| Formula | System | Functional | Remark | Result |
|---|---|---|---|---|
| AlH(CH₃) adsorbed on the Al/Cu-terminated (101) surface of θ-CuAl₂ | - | optB88-vdW//rev-vdW-DF2 | the same calculation in rev-vdW-DF2 missed its lab check | ΔEf vs. Al(s) and CH₄(g) -0.01 eV |
| CCHCO(ads) on Pt(111) | - | optB88-vdW//rev-vdW-DF2 | the same calculation in rev-vdW-DF2 missed its lab check | formation energy referenced to gas-phase CH₄, H₂O and H₂ 3.80 eV |
| Ge replacing Al near the interface of an amorphous Al₂O₃ layer on amorphous InGa₃Zn₂O₈ | 0.1 Å into the amorphous InGa3Zn2O8 from interface 1, at a site bonded to 5 O, Fermi level at the VBM of amorphous InGa3Zn2O8, against Ge and fcc Al | HSE | one site in one model; a hybrid's energy for a metal is a doubtful reference; not checked against measurements | formation energy of the +1 charge state 0.90 eV |
| self-trapped holes (a peroxide at charge +2) in amorphous Ga-Zn oxide (Ga:Zn = 1:1) | on atoms within a few Å of an O site at the top of the valence band, originally bonded to Ga at 1.85 Å, Zn at 1.92 Å, Zn at 2.04 Å, Fermi level at the conduction band minimum, against the perfect film | HSE06 (relaxed in HSE06) | a learned potential made the glass; not checked against measurements, and a related check on crystals missed; one site in one model; a lower form of another sort isn't counted | energy required to form the defect in charge state +1 2.58 eV |
| Hf(HN(CH3)2)(N(CH3)2)Cp(NH) adsorbed on Hf/N-terminated HfN(100) | - | RPBE//rev-vdW-DF2 | the same calculation in rev-vdW-DF2 missed its lab check; some starts fell apart, so it may be short-lived | energy of formation from Hf(s), CH₄(g), NH₃(g) and H₂(g) 9.07 eV |
| C2H5 adsorbed on Rh(111) precovered with 1.9 (MeCp) per nm² | 1.57 nm² cell | rev-vdW-DF2 | this method missed its lab check on clean surfaces | reaction energy of formation from gaseous CH₄ and gaseous H₂ 1.01 eV |
| CCHCHCC adsorbed on the Al/Cu-terminated (001) surface of η2-CuAl, indexed with b < c < a | - | rev-vdW-DF2 | this method missed its lab check | reaction energy of formation from gaseous CH₄ and gaseous H₂ 7.30 eV |
| atomic H adsorbed on Al-terminated RuAl(100) precovered with 2.5 Me-amd per nm² | 1.61 nm² cell, Me-amd: N,N'-dimethylacetamidinate | rev-vdW-DF2 | this method missed its lab check on clean surfaces | formation energy referenced to gas-phase H₂ -0.39 eV |
| SiHI₂ adsorbate on a tetragonal MoSi₂(112) slab with Si termination and a pre-existing Br adlayer of 6.5 atoms nm⁻² | 1.24 nm² cell | optB88-vdW//rev-vdW-DF2 | the same calculation in rev-vdW-DF2 missed its lab check on clean surfaces; the surface itself rearranges; the layer rearranges into a higher form than its reference, and a lower one may exist; the layer has a lower arrangement that the search missed | formation energy referenced to gas-phase HI, SiH₄ and H₂ -1.68 eV |
| interface-adjacent H interstitial at the coherent Al₀.₂₅Ga₀.₇₅As/GaAs(001) heterointerface | 2.8 Å into the Al0.25Ga0.75As from interface 1, bonded to 1 As + 1 Ga at charge +1, bonded to 1 Al at charge -1, Fermi level at the VBM of GaAs, against H2 molecules | HISS | one site in one model; its depth differs with its charge; not checked against measurements | formation energy of the +1 charge state 0.65 eV |
| EtCp adsorbed on Ir(100) | - | rev-vdW-DF2 | this method missed its lab check | reaction energy of formation from gaseous CH₄ and gaseous H₂ 3.88 eV |
| interstitial H near the interface of SiO2 on relaxed Si0.25Ge0.75(001) | 8.6 Å into the Si0.25Ge0.75 from interface 1, bonded to 1 Ge + 1 Si at charge +1, bonded to 1 Si at charge -1, Fermi level at the VBM of Si0.25Ge0.75, against H2 molecules | HISS | one site in one model; not checked against measurements | formation energy of the +1 charge state 1.01 eV; formation energy of the 0 charge state 1.81 eV; formation energy of the -1 charge state 2.14 eV |
| HCO adsorbate on Ru(101̄5) predosed with 1.2 dmpd per square nanometre | 1.69 nm² cell, dmpd: 2,4-dimethylpentadienyl | optB88-vdW//rev-vdW-DF2 | the same calculation in rev-vdW-DF2 missed its lab check on clean surfaces | formation energy referenced to gas-phase CH₄, H₂O and H₂ 0.67 eV |
| HCO adsorbed on Mo(321) precovered with 9.0 CO per nm² | 1.11 nm² cell | RPBE//rev-vdW-DF2 | the same calculation in rev-vdW-DF2 missed its lab check on clean surfaces; the layer rearranges into a higher form than its reference, and a lower one may exist; the layer has a lower arrangement that the search missed; the search may have missed a lower arrangement of the layer | formation energy referenced to gas-phase CH₄, H₂O and H₂ 1.52 eV; weakening of adsorption relative to the clean surface (positive if weaker) 0.63 eV |
| interstitial H in the Si₂N₂O/Si(001) interface region | 1.0 Å into the Si from interface 1, bonded to 1 Si at charge +1, bonded to 1 Si at charge -1, Fermi level at the VBM of Si, against H2 molecules | HISS | one site in one model; not checked against measurements | formation energy of the 0 charge state 1.21 eV |
| interstitial H near the interface of SiO2 on relaxed Si0.5Ge0.5(001) | 8.6 Å into the Si0.5Ge0.5 from interface 1, bonded to 2 Si at charge +1, bonded to 1 Si at charge -1, Fermi level at the VBM of Si0.5Ge0.5, against H2 molecules | HSE | one site in one model; not checked against measurements | formation energy of the +1 charge state 1.11 eV; formation energy of the 0 charge state 1.76 eV; formation energy of the -1 charge state 1.86 eV |
| atomic Al adsorbed on Al/Ir-terminated IrAl(110) precovered with 9.8 Al per nm² | 1.02 nm² cell | rev-vdW-DF2 | this method missed its lab check on clean surfaces; the search may have missed a lower arrangement of the layer | ΔE_form vs. Al(s) -0.15 eV; weakening of adsorption relative to the clean surface (positive if weaker) 0.73 eV |
| a-Ga-Zn-O (Ga:Zn = 1:2) containing an O_i defect | at a site where it rests at charge 0 as a peroxide ion, with O bonded to Ga at 1.97 Å, Zn at 2.29 Å, and O bonded to Zn at 2.05 Å, Ga at 2.11 Å, Zn at 2.21 Å, Fermi level at the conduction band minimum, against ½O2 | DD-PBE0 | a learned potential made the glass; not checked against measurements, and a related check on crystals missed; a single hole may be bound too weakly; one site in one model | energy required to form the defect in charge state -1 -0.50 eV |
| interstitial H in the SiO₂/Ge(001) interface region | 0.4 Å into the amorphous SiO2 from interface 2, bonded to 1 O at charge +1, bonded to 1 O at charge -1, Fermi level at the VBM of Ge, against H2 molecules | r²SCAN | one site in one model; not checked against measurements | formation energy of the +1 charge state 0.21 eV |
| cyclo[CCHCHCHCHCH](ads) on Mo₅Si₃(110), Si-terminated | - | optB88-vdW//rev-vdW-DF2 | the same calculation in rev-vdW-DF2 missed its lab check | reaction energy of formation from gaseous CH₄ and gaseous H₂ 5.94 eV |
| C adsorbed as a single atom on CoAl(110) with Al/Co termination and 6.6 CO units per nm² preadsorbed | 0.91 nm² cell | rev-vdW-DF2 | this method missed its lab check on clean surfaces; the layer rearranges into a higher form than its reference, and a lower one may exist | reaction energy of formation from gaseous CH₄ and gaseous H₂ 2.00 eV; weakening of adsorption relative to the clean surface (positive if weaker) 0.52 eV |
| interstitial H near the interface of amorphous Al2O3 on monolayer WSe2 | 0.4 Å into the monolayer WSe2 from interface 2, bonded to 1 O at charge +1, bonded to 2 Al at charge -1, Fermi level at the VBM of monolayer WSe2, against H2 molecules | HISS | one site in one model; its depth differs with its charge; not checked against measurements | formation energy of the +1 charge state -0.70 eV; formation energy of the -1 charge state 2.18 eV |
| a-In-Ga-O (In:Ga = 1:5) containing an O_i defect | at a site where it rests at charge 0 as a peroxide ion, with O bonded to Ga at 2.00 Å, Ga at 2.09 Å, and O bonded to Ga at 1.87 Å, Ga at 1.99 Å, Fermi level at the conduction band minimum, against ½O2 | HISS | a learned potential made the glass; not checked against measurements, and a related check on crystals missed; one site in one model | energy required to form the defect in charge state -2 -2.50 eV |
| interstitial Si near the interface of HfO2/SiO2 on Si(001) | 2.2 Å into the amorphous SiO2 from interface 2, the first interface of SiO2 with HfO2, bonded to 4 O at charge +2, bonded to 2 O at charge 0, Fermi level at the VBM of Si, against Si | r²SCAN | one site in one model; its depth differs with its charge; not checked against measurements | formation energy of the +1 charge state 2.13 eV |
| SiH₃SiHSiH₃ on I-covered, Si-terminated TiSi₂(111) (C54 phase, I coverage 5.9 nm⁻²) | 1.36 nm² cell | rev-vdW-DF2 | this method missed its lab check on clean surfaces; the surface itself rearranges; the layer rearranges into a higher form than its reference, and a lower one may exist; the layer has a lower arrangement that the search missed | reaction energy of formation from gaseous SiH₄ and gaseous H₂ -0.14 eV; weakening of adsorption relative to the clean surface (positive if weaker) 0.60 eV |
| O interstitial near the SiO₂/GaN(11̄00) interface | 0.5 Å into the amorphous SiO2 from interface 1, bonded to 2 Si at charge 0, bonded to 2 Si at charge -2, Fermi level at the VBM of GaN, against O2 molecules | r²SCAN | one site in one model; the defect moves or rebonds away from this site; not converged with the cell's size; not checked against measurements | formation energy of the -2 charge state 3.04 eV |
| Ge on Si's site near the interface of pseudomorphic Si0.5Ge0.5 on Si(001) | 3.4 Å into the Si from interface 1, at a site bonded to 4 Si, Fermi level at the VBM of Si0.5Ge0.5, against Ge and Si | r²SCAN | one site in one model; not checked against measurements | formation energy of the 0 charge state 0.03 eV |
| CH₂C(CH)CH₂/NiAl(100) (Al-terminated) | - | RPBE//rev-vdW-DF2 | the same calculation in rev-vdW-DF2 missed its lab check | reaction energy of formation from gaseous CH₄ and gaseous H₂ 3.39 eV |
| V_Si near the interface of SiO₂ on strain-relaxed Si₀.₇₅Ge₀.₂₅(001) | 1.2 Å into the Si0.75Ge0.25 from interface 1, at a site bonded to 1 Ge + 1 O + 2 Si, Fermi level at the VBM of Si0.75Ge0.25, against Si | HISS | one site in one model; includes a wider rearrangement of the stack; not checked against measurements | formation energy of the +2 charge state 4.17 eV |
| Hf on Si's site near the interface of monoclinic HfO2(001) on amorphous SiO2 | 6.3 Å into the amorphous SiO2 from interface 2, at a site bonded to 4 O, Fermi level at the VBM of monoclinic HfO2, against hcp Hf and Si | HISS | one site in one model; a hybrid's energy for a metal is a doubtful reference; not checked against measurements | formation energy of the 0 charge state -0.71 eV |
| c-CCCHCHCH on Ti₅Si₃(0001) with mixed Si/Ti termination | - | RPBE//rev-vdW-DF2 | the same calculation in rev-vdW-DF2 missed its lab check; the program warned about an electronic state | reaction energy of formation from gaseous CH₄ and gaseous H₂ 5.67 eV |
| interstitial O near the interface of amorphous HfO2 on amorphous In2O3 | 2.5 Å into the amorphous HfO2 from interface 1, bonded to 2 Hf + 1 O at charge +2, bonded to 3 Hf at charge -2, Fermi level at the VBM of amorphous In2O3, against O2 molecules | HSE | one site in one model; the defect moves or rebonds away from this site; not checked against measurements | formation energy of the -1 charge state 2.62 eV |